Simulation summary

Ca3IrO6 (Fm-3m) was studied in r2SCAN meta-GGA, where its calculated density equals 5.015 g/cc, its ⟨dNN⟩ equals 2.128 angstrom, its lattice constant a equals 8.148 angstrom and its average Ca-site bond length (first coordination sphere) equals 2.741 angstrom.

Within r²SCAN+D3(BJ)-ATM, ZrSnSSe3 (Cm, no. 8) ((100) biaxial strain, ε∥ = +1.6%, ε⊥ = 0) is found to have a N(E) within ~0.2 eV of EF of 0.143 states/eV per atom, an energy relative to the unstrained structure of 4.959 meV atom⁻¹ and an average in-plane stress (tensile positive) of 1.907 GPa.

Within rVV10, C3H5N3O4 (Cc, no. 9) (under 6 GPa pressure) is found to have a lowest ω_opt(Γ) (< 0 if imaginary) of 76.14 cm⁻¹.

Within DFT (PBEsol), AgHg2InSe2S2 (Pc, no. 7) is found to have a ΔEf of -0.29 eV per atom.